{"formula": "near-interfacial O_i defect in an a-HfO2/a-InGaZn4O7 stack", "case": "0.1 Å into the amorphous HfO2 from interface 2, bonded to 1 O at charge +2, bonded to 2 Hf + 1 In at charge -2", "xc": "HISS", "remark": "one site in one model; a metastable level in HSE06; the defect moves or rebonds away from this site; not converged with the cell's size; the same calculation in HSE06 missed its lab check", "(+1/-2) charge transition level above the a-InGaZn4O7 VBM [eV]": 2.18}